First-principles data

compound & case & method & remark & lowest principal value of the elastic dipole difference, saddle point minus orientation-averaged ground state (positive = expansive) [eV] & intermediate principal value of the saddle-point elastic dipole tensor relative to the orientation-averaged ground state (positive = expansive) [eV] & highest principal value of the activation elastic dipole tensor (saddle point minus orientation-averaged ground state, positive for expansion) [eV] \\
\hline
copper & migration of the Si(Cu)–Va(Cu) pair, path: the lowest for long-range travel & RPBE & a rival form or path lies close; the same calculation in PBEsol missed its lab check & -1.0 & 1.2 & 4.7 \\